DFT results

Crystal	System	Method	Remark	Stable charge across the gap of Si [e]
Si dangling bond (backed by three Si) near the interface of SiO2 on Si(001) under 1.5% biaxial tension	0.9 Å into the Si from interface 2	HISS	one site in one model; shallow levels aren't counted	0.00
near-interface O vacancy in Si4O5N2/Si(001)	1.5 Å into the amorphous Si4O5N2 from interface 1, at a site bonded to 2 Si	HISS	one site in one model; shallow levels aren't counted	0.00